Computed values

formula  symmetry  system  theory  remark  result  experimental value
MgZnSe2  P4/mmm  +2.25% shear strain between [110] and [001]  PBE  doubtful  density of states within about 0.2 eV of the Fermi energy 0.139 states/eV per atom  -
Zr4CN3  Pm-3m  -  r2SCAN+D3(BJ)-ATM+SOC  -  density of states within about 0.2 eV of the Fermi energy 0.278 states/eV per atom  -
Li₂MgBi  P4/mmm, No. 123  -  PBE  -  density of states within about 0.2 eV of the Fermi energy 0.253 states/eV per atom; average electron speed at the Fermi level 8.260 10⁵ m/s; Hill-averaged shear modulus GH 24.26 GPa; aggregate Young's modulus Y (VRH) 57.66 GPa; second-order elastic constant C11 72.86 GPa; second-order elastic constant C12 15.38 GPa  -
GeSi2C3  P3m1  -  r2SCAN  -  density of states within about 0.2 eV of the Fermi energy 0.211 states/eV per atom  -
CuRuCoNi  F-43m  -  PBE+rVV10L  -  density of states within about 0.2 eV of the Fermi energy 1.067 states/eV per atom; average electron speed at the Fermi level 1.593 10⁵ m/s; DOS spin polarization near EF -43.86 %; largest local magnetic moment (spin contribution) 1.966 Bohr magnetons  -
BaSrCoNiO₅  Pmmm, No. 47  -  PBE  -  density of states within about 0.2 eV of the Fermi energy 0.812 states/eV per atom; DOS spin polarization near EF -87.48 %; largest local magnetic moment (spin contribution) 2.356 Bohr magnetons  -
MnP-type nickel monosilicide  -  -  r2SCAN+rVV10  -  density of states within about 0.2 eV of the Fermi energy 0.245 states/eV per atom  -
FeCoPdNi  Pmmm, No. 47  -  LDA (VWN)  -  density of states within about 0.2 eV of the Fermi energy 0.784 states/eV per atom; DOS spin polarization near EF -58.18 %; largest local magnetic moment (spin contribution) 2.808 Bohr magnetons  -
tetragonal tungsten disilicide  -  -1.2% (001) biaxial strain  LAK  -  density of states within about 0.2 eV of the Fermi energy 0.064 states/eV per atom; elastic strain energy 6.725 meV per atom; avg. in-plane stress (+ = tension) -6.766 GPa  -
NbW₃CN₃  P3m1, No. 156  lattice fixed to that of VW₃CN₃  PBE  -  density of states within about 0.2 eV of the Fermi energy 0.356 states/eV per atom  -
AgAl₄  P6̄m2, No. 187  -  revPBE  -  density of states within about 0.2 eV of the Fermi energy 0.365 states/eV per atom  -
HfTiNb2N4  Pmm2  -  SCAN  -  density of states within about 0.2 eV of the Fermi energy 0.435 states/eV per atom  -
Ga₂NAs  P3m1, No. 156  -  PBE  -  density of states within about 0.2 eV of the Fermi energy 0.139 states/eV per atom  -
La₂ScFeO₆  P4/mmm, No. 123  at 3 GPa  PBE  -  density of states within about 0.2 eV of the Fermi energy 0.404 states/eV per atom; DOS spin polarization near EF -77.19 %  -
PtSn4  Ccce  -3.6% biaxial strain in the (001) plane  PBE  -  density of states within about 0.2 eV of the Fermi energy 0.289 states/eV per atom  -
SnCd₂Se₂Te  P3m1, No. 156  -  rev-vdW-DF2  -  density of states within about 0.2 eV of the Fermi energy 0.141 states/eV per atom  -
GeWS₂Se₂  Cm, No. 8  -  rVV10  -  density of states within about 0.2 eV of the Fermi energy 0.231 states/eV per atom  -
InPbTe  R3̄m, No. 166  at 3 GPa  rev-vdW-DF2  -  density of states within about 0.2 eV of the Fermi energy 0.211 states/eV per atom  -
ZnSe  Fm-3m  -  WC  -  density of states within about 0.2 eV of the Fermi energy 0.280 states/eV per atom; average electron speed at the Fermi level 5.288 10⁵ m/s  -
B2 VFe  -  -  r2SCAN  doubtful  density of states within about 0.2 eV of the Fermi energy 0.807 states/eV per atom; average electron speed at the Fermi level 3.736 10⁵ m/s; DOS spin polarization near EF 17.85 %; largest local magnetic moment (spin contribution) 2.527 Bohr magnetons  ordered moment 0.9 μB (for Fe, ordered alloy, sublattice average, slight atomic disorder, neutron diffraction)
ScCo4Si  P-6m2  -  r2SCAN  -  density of states within about 0.2 eV of the Fermi energy 0.661 states/eV per atom; DOS spin polarization near EF -33.29 %; largest local magnetic moment (spin contribution) 1.813 Bohr magnetons  -
silicon  Pm3̄m, No. 221  +1% (111) biaxial strain  PBEsol  -  density of states within about 0.2 eV of the Fermi energy 0.437 states/eV per atom; average electron speed at the Fermi level 12.96 10⁵ m/s; elastic strain energy 1.272 meV per atom; avg. in-plane stress (+ = tension) 1.103 GPa  -
Hf₃TiN₄  Cmmm, No. 65  -1% (100) biaxial strain  PBE  -  density of states within about 0.2 eV of the Fermi energy 0.361 states/eV per atom; elastic strain energy 3.868 meV per atom; avg. in-plane stress (+ = tension) -5.446 GPa  -
LiSc₂Ga₂  P4/mbm, No. 127  under biaxial strain of +2.4% in the (100) plane, other dimensions fixed  PBE  doubtful: the k-mesh, or the interpolation on it, may be too coarse  density of states within about 0.2 eV of the Fermi energy 0.783 states/eV per atom  -
SmB₅P  P4mm, No. 99  -  PBE  -  density of states within about 0.2 eV of the Fermi energy 1.082 states/eV per atom; DOS spin polarization near EF 76.48 %; largest local magnetic moment (spin contribution) 5.515 Bohr magnetons  -
Pb₃C₂Ge  Imm2, No. 44  -  PBE  -  density of states within about 0.2 eV of the Fermi energy 0.161 states/eV per atom  -
InAlO₃  Pm3̄m, No. 221  lattice fixed to that of YAlO₃  MS2  -  density of states within about 0.2 eV of the Fermi energy 0.209 states/eV per atom  -
NbWMoSi₆  Fmm2, No. 42  -0.8% (001) biaxial strain  PBEsol  -  density of states within about 0.2 eV of the Fermi energy 0.283 states/eV per atom; elastic strain energy 3.180 meV per atom; avg. in-plane stress (+ = tension) -4.614 GPa  -
LaRu₂As₂  I4/mmm, No. 139  lattice fixed to that of LaRu₂Si₂  r2SCAN  -  density of states within about 0.2 eV of the Fermi energy 0.421 states/eV per atom  -
nickel disilicide  Fm3̄m, No. 225  -  LDA  -  density of states within about 0.2 eV of the Fermi energy 0.288 states/eV per atom; average electron speed at the Fermi level 6.747 10⁵ m/s  -
RuNiSi₄  R3̄m, No. 166  -  SCAN  -  density of states within about 0.2 eV of the Fermi energy 0.332 states/eV per atom  -
Hf₄Zr₃Sn  Pmm2, No. 25  uniaxial strain ε = -1.5% along [010]  r2SCAN  -  density of states within about 0.2 eV of the Fermi energy 0.787 states/eV per atom  -